Calculated properties

crystal & space group & method & result & measured \\
\hline
Nd$_5$O$_4$(TeO$_3$)$_2$Cl$_3$ & C2/m & r²SCAN+rVV10 & D$_{calc}$ 5.71 g/cm^3; energy relative to competing phases 3 meV per atom & - \\
luzonite-type In3GaAs4 & P-43m & r²SCAN+rVV10 & D$_{calc}$ 5.56 g/cm^3; energy relative to competing phases 15 meV per atom; cohesive energy 3.27 eV/atom & - \\
Ag2HgSnSe3S & Cm & r²SCAN+rVV10 & D$_{calc}$ 6.27 g/cm^3; energy relative to competing phases 24 meV per atom; cohesive energy 2.98 eV/atom & - \\
K$_2$Si$_4$O$_9$ & P$\bar{1}$ & DFT-r2SCAN & D$_{calc}$ 2.35 g/cm^3; energy relative to competing phases -4 meV per atom; cohesive energy 5.92 eV/atom & K2Si4O9 (phase not stated): density = 2.335 g/cm³ \\
S$_2$N$_2$ & P2$_1$/c & rev-vdW-DF2 & D$_{calc}$ 2.35 g/cm^3; energy relative to competing phases 674 meV per atom & density = 2.22 g/cm³ (288 K) \\
Y$_2$PdSb$_2$ & P$\bar{4}$m2 & r²SCAN+rVV10 & D$_{calc}$ 6.70 g/cm^3; energy relative to competing phases 50 meV per atom; cohesive energy 5.00 eV/atom; DOS at the Fermi level 0.13 per eV per atom & - \\
Si$_2$Te & Cmcm & optB86b-vdW & D$_{calc}$ 3.94 g/cm^3; energy relative to competing phases 45 meV per atom; DOS at the Fermi level 0.16 per eV per atom & - \\
Sr$_3$Cu$_4$As$_4$ & P$\bar{3}$m1 & DFT-r2SCAN & D$_{calc}$ 5.72 g/cm^3; energy relative to competing phases 46 meV per atom; cohesive energy 3.70 eV/atom; DOS at the Fermi level 0.42 per eV per atom & - \\
AlSb & F-43m & DFT-r2SCAN & D$_{calc}$ 4.19 g/cm^3; energy relative to competing phases -270 meV per atom; cohesive energy 3.34 eV/atom & density = 4.22 g/cm³ (zincblende), cohesive energy = 160 kcal/mol \\
Mg$_3$Te$_2$Se & Cc & r²SCAN+rVV10 & D$_{calc}$ 3.67 g/cm^3; energy relative to competing phases 18 meV per atom; cohesive energy 3.35 eV/atom & - \\
Bi$_4$O$_4$Se$_3$ & Amm2 & rev-vdW-DF2 & D$_{calc}$ 8.62 g/cm^3; energy relative to competing phases 39 meV per atom & - \\
Hf$_2$Co & I4/mcm & DFT-r2SCAN & D$_{calc}$ 12.85 g/cm^3; energy relative to competing phases 63 meV per atom; cohesive energy 6.03 eV/atom; DOS at the Fermi level 0.67 per eV per atom & - \\